crystal; case; method; remark; result
Si₂H₆* dissociation into SiH₃SiH₂* + H* on the Rh(111) surface at an acac coverage of 1.9 nm⁻²; 1.57 nm² cell, acac: acetylacetonate; RPBE//rev-vdW-DF2; "an adsorbed state may be short-lived; only a state on top of the layer, and a chemisorbed one may have been missed; it may split as it lands; the saddle is mainly another motion than the bond's breaking; the reactant is unbound in this method, so this means little"; forward barrier E_a,fwd, referenced to the adsorbed reactant 0.98 eV
GaN:Mg,Ta (25 and 12.5 cat%, respectively), layered hexagonal structure with the layers fixed flat; zero stress, one Ga₃₀Mg₁₂Ta₆N₄₈ special quasirandom structure (SQS); LDA; not checked against measurements; "cell parameter a 3.398 Å; c-axis lattice constant 4.459 Å"
Ti(NMe2)4 adsorbed on Si(100)-(2×1), with one OH and one H on each dimer, and every OH on the same side of the row; molecular adsorption, coverage 0.85 nm⁻²; rev-vdW-DF2//r2SCAN+rVV10; not checked against measurements; electronic adsorption energy ΔE_ads, exothermic negative -0.85 eV
nitrogen-on-oxygen substitutional defect in In₂O₃ (amorphous); on a threefold O site with In neighbors at 2.02, 2.10 and 2.16 Å in the pristine host, Fermi energy at the conduction band edge, with respect to ½N₂ and ½O₂; HSE06 (relaxed in HSE06); "a learned potential made the glass; not checked against measurements, and a related check on crystals missed; one site in one model"; "defect formation energy, q = +1 5.06 eV; defect formation energy, q = 0 4.57 eV; defect formation energy, q = -1 4.65 eV"
formation of GeFCl₃ and GeH₃(OH) from HF and GeCl₃(OGeH₃) in aqueous solution; pure water as a continuum only, non-dissociated solutes at 1 mol/L; ωB97M-V/C-PCM//B3LYP-D4; checked against only a few measurements; free energy of reaction ΔG_r (T = 25 °C) -0.8 kJ/mol
the aqueous cleavage of the Si-O bond of Si(OH)2-O in the ring Si(OH)2O(Si(OH)2O)3 (a cluster model of SiO2) by HF2⁻; 3 further explicit waters, etchant at 1 mol/L, associative path; ωB97M-V/SMD//B3LYP-D4; this method missed its lab check; "IM3 adduct electronic energy (vs. free reactants) -66.7 kJ/mol; electronic energy of the fourth transition structure (breaking of the Si–O bond) measured from the reactants at infinite separation -73.8 kJ/mol; relative electronic energy of the product complex (separated reactants set to zero) -100.6 kJ/mol"
gaseous tert-butanethiol (tBuSH); S atom (bonded to H and C), molecule in vacuo; RPBE ΔSCF on r2SCAN+rVV10 geometries; -; "S 2p3/2 binding energy (referenced to the vacuum level, calibrated to one measured line) 168.74 eV; ΔBE(S 2p3/2) vs. gas-phase H₂S (reference S bonded to 2 H) -1.46 eV"
non-crystalline HfO₂ with 6.7 surface OH groups per square nanometer; reaction O-H* + Ru(PhEt)(Et-chd) → O-Ru(PhEt)(Et-chd·H)* (Ru(PhEt)(Et-chd) = (1-ethyl-1,4-cyclohexadiene)(ethylbenzene)ruthenium), 1.19 nm² surface unit cell, gas-phase pressure of 10 Pa; transition-state theory on ωB97M-V//r2SCAN+rVV10; "r2SCAN+rVV10 missed its lab check on sticking probabilities; a lower path may exist; a structure isn't fully relaxed; crowded by its periodic images; one patch of a glass that a learned potential made"; "Arrhenius activation energy for reaction from the adsorbed state (250 °C) 1.43 eV; log10 of the rate constant from the adsorbed state in s⁻¹ at 250 °C -1.6; log10 of the rate constant of the reverse reaction in s⁻¹ at 250 °C 5.5; base-10 logarithm of the per-site forward rate in s⁻¹ at 250 °C, assuming no reverse reaction -2.6"
bare Cu(111) slab; "reaction Hf(NO3)4 → HfN4O12* (with its ring open) at a full inhibitor layer of butanethiol (bound by BuSH → C4H9S* + ½ H2; 6.1 per nm²), 1.48 nm² surface unit cell, gas-phase pressure of 10 Pa"; transition-state theory on rev-vdW-DF2//r2SCAN+rVV10; "not checked against measurements; a higher saddle may lie on the way; a product has no bond to the surface, and might desorb; a surface atom is drawn up, over an unknown barrier; an unconfirmed saddle; with estimated vibrations"; "log10 of net reaction events per site per second at 150 °C, disregarding competing reactions -26.1; log10 of net reaction events per site per second at 250 °C, disregarding competing reactions -21.3; log10 of net reaction events per site per second at 350 °C, disregarding competing reactions -18.6"
gas-phase reaction AlH2(CH3CH(CH3)O) → AlH3 + CH3C(CH3)O; -; optB88-vdW//PBE0-D3(BJ); the same calculation in ωB97M-V missed its lab check; reaction enthalpy at 298 K 177.9 kJ/mol
bare Mo(110) slab; "reaction Mo(NtBu)2(NMe2)2 → Mo(NtBu)(NMe2)2* + NtBu* (Mo(NtBu)2(NMe2)2 = bis(tert-butylimido)bis(dimethylamido)molybdenum) at a full inhibitor layer of trimethoxy(propyl)silane (bound by Si(nPr)(OMe)3 → SiC5H13O2* + CH2O* + ½ H2; 2.0 per nm²), less one molecule per cell,, 1.54 nm² supercell"; r2SCAN+rVV10; "not checked against measurements; a structure isn't fully relaxed; the inhibitors move aside, over an unknown barrier; the top may be a constrained point on the way into the layer"; "transition-state energy referenced to the reactants at infinite separation 2.72 eV; increase in TS energy caused by the inhibitor, relative to the uninhibited surface, each at its best site 7.55 eV"
trimethylaluminum (TMA) adsorbed on clean RuAl(110); molecular adsorption, coverage 1.00 nm⁻²; r2SCAN+rVV10; -; "shortest interfacial Al–Al bond (adsorbate–surface) 2.68 Å; length of the shortest adsorbate-to-surface Al-Ru bond 2.51 Å; length of the shortest adsorbate-to-surface C-Ru bond 2.33 Å; largest change in Al-C bond length on adsorption 0.177 Å; largest change in C-H bond length on adsorption 0.019 Å"